Calculated properties

At the transition-state theory on RPBE with r²SCAN+rVV10's prefactor level, a stepped Ir(100) surface with a single Cr adatom at a close-packed step (remark: the same calculation in r2SCAN+rVV10 missed its lab check on barriers) shows a rate per path of hopping on the terrace (25 °C) of 1.4 s⁻¹, a rate per path of hopping on the terrace (100 °C) of 460 s⁻¹, a rate per path of hopping on the terrace (250 °C) of 330000 s⁻¹ and a rate per path of hopping on the terrace (400 °C) of 1.3e+07 s⁻¹.
At the transition-state theory on PBEsol with r²SCAN+rVV10's prefactor level, isolated Ni(ads) at step B (triangular microfacet) of Cu(111) (remark: the same calculation in r2SCAN+rVV10 missed its lab check on barriers; only a scale, as the barrier is under 3 kT) shows a rate per path of hopping on the terrace (25 °C) of 3e+11 s⁻¹, a rate per path of hopping on the terrace (100 °C) of 4.4e+11 s⁻¹, a rate per path of hopping on the terrace (250 °C) of 7e+11 s⁻¹ and a rate per path of hopping on the terrace (400 °C) of 9e+11 s⁻¹.